First-principles data

Compound  Space group  Case  Functional  Remark  Calculated largest energy gap near the Fermi level [eV]  Calculated E_gap (HOMO-LUMO) [eV]  net μ_spin per cell [μ_B]  Largest local spin magnetic moment μ_spin [μ_B]  measured
Sc2S3  Fddd  Cu replacing Sc (site 2 of 2), substituted fraction x = 1/16  HSE  doubtful: the moment doesn't fit the electron count, so bands are partly filled on this k-mesh  1.281  0.000  1  0.494  undoped Sc2S3 (Fddd): band gap 2.8 eV